r2SCAN with HSE06's shift predicts that amorphous Hf73Ti15Zr12 oxide (remark: a learned potential made the glass) has a calculated band gap energy by the Tauc method of 4.40 eV and an index of refraction at 633 nm of 2.156.